At the r²SCAN level, the tetragonal CaPd2Ag(1 1 4) surface (I4/mmm) shows a vacuum work function of 3.5 eV.